At the r²SCAN+D3(BJ)-ATM level, a substitutional C impurity at the B site (C_B) (site 1 of 4) in orthorhombic RuLuB4 in Pbam (x_C = 3.12%) shows a density of states within about 0.4 eV of the Fermi level of 0.194 states/eV per atom. At the PBEsol level, a substitutional P impurity at the N site (P_N) in hexagonal molybdenum mononitride in P63/mmc (sublattice concentration 1/16) shows a density of states within about 0.4 eV of the Fermi level of 0.426 states/eV per atom. At the PBEsol level, V substituting for Ti in ZrTiInC in P-6m2 (12.5% V) shows a density of states within about 0.4 eV of the Fermi level of 0.373 states/eV per atom. At the r²SCAN+rVV10 level, a substitutional Co impurity at the Pd site (Co_Pd) (next to 12 Pd) in trigonal Pd2Pt in P-3m1 (sublattice concentration 1/16) (remark: doubtful) shows a density of states within about 0.4 eV of the Fermi level of 1.210 states/eV per atom and a spin polarisation near the Fermi level of -28.28 %. At the PBE level, a neutral Nb vacancy in BaSrNb2O6 in Fm-3m (30-atom cell) shows a density of states within about 0.4 eV of the Fermi level of 0.073 states/eV per atom. At the RPBE level, tetragonal tungsten silicide in I4/mmm shows a density of states within about 0.4 eV of the Fermi level of 0.115 states/eV per atom. According to PBE, Hf substituting for Ti in TiAs in P63/mmc (1 in 16) has a density of states within about 0.4 eV of the Fermi level of 0.542 states/eV per atom. According to PBE, a neutral P-on-Rh antisite (P_Rh) in cubic dirhodium phosphide in Fm-3m (supercell of 24 atoms) has a density of states within about 0.4 eV of the Fermi level of 0.330 states/eV per atom.